Computed values

| Formula | Space group | System | Functional | Remark | Energy relative to the ferromagnetic start [meV per V atom] |
|---|---|---|---|---|---|
| VNbTaO6 | P42nm | no spin | rSCAN | doubtful: it includes the strain energy of another functional's geometry | 914.8 |
| Nb$_2$VAlO$_8$ | Cm | NSP calculation | TM | doubtful: it includes the strain energy of another functional's geometry | 806.5 |
| In$_3$VO$_6$ | R3 | AFM, alternating (10$\bar{1}$1) planes | mBEEF | doubtful: it includes the strain energy of another functional's geometry | 190.1 |
| VW$_2$S$_4$Se$_2$ | P3m1 | NSP calculation | LDA | doubtful: it includes the strain energy of another functional's geometry | -3.75 |
| VCa$_2$O$_4$ | Pbam | NSP calculation | LDA+U | doubtful: it includes the strain energy of another functional's geometry | 614.2 |
| VBaSSe$_2$ | Amm2 | NSP calculation | r2SCAN | - | 155.7 |
| V$_2$Sc$_2$O$_7$ | C2/m | NSP calculation | r2SCAN | - | 419.9 |
| HgVS2 | Pmc21 | spins alternating (100) planes | LDA | doubtful: it includes the strain energy of another functional's geometry | -2.70 |
| D022 Pt$_3$V | - | AFM, alternating (001) planes | r2SCAN | doubtful: it includes the strain energy of another functional's geometry | 2.17 |
| Ta5VPt2 | P-4m2 | spins alternating (100) planes | r2SCAN | doubtful: it includes the strain energy of another functional's geometry | 41.36 |
| VSrF$_6$ | R$\bar{3}$m | AFM, alternating (0001) planes | optB88-vdW | doubtful: it includes the strain energy of another functional's geometry | 4.20 |